Simulation summary

At the WC level, the neutral V_{Ge} defect in tetragonal GeP (calculated in a cell of 32 atoms) shows an average DOS within approximately ±0.4 eV of the Fermi level of 0.274 states/eV per atom.
At the HISS level, MgSnSi2O6 (space group C2/c) shows a calculated E_gap of 4.6 eV.
At the DFT-LDA level, CrB-type TaB shows an average DOS within approximately ±0.4 eV of the Fermi level of 0.214 states/eV per atom.
According to HSE06 hybrid DFT, a (001) slab of KAsF6 (space group C2/m) (film thickness 16.8 Å) has an EA of 3.0 eV.
According to HSE06 hybrid DFT, a (010) slab of mercury zinc telluride (Hg2ZnTe3) (space group Cc) (film thickness 20.3 Å) has a calculated minimum direct band gap of 1.058 eV.
At the DFT (PBEsol) level, the Ir_{Rh} defect in intermetallic ScRh2Ni (space group P4/mmm) (on 1 of 16 sublattice sites) shows an average DOS within approximately ±0.4 eV of the Fermi level of 1.058 states/eV per atom.
At the DFT (PBEsol) level, the neutral C_{Zn} defect in manganese zinc carbide (Mn3ZnC2) (space group P6_3/mmc) (48-atom cell, chemical potentials of the pure elements) shows an E_form of 3.2 eV.
According to r2SCAN meta-GGA, indium tin molybdenum oxide (In2SnMoO8) (space group Cmmm) has an a of 6.687 Å, a cell parameter along the b axis of 6.942 Å and a unit cell dimension c of 6.397 Å.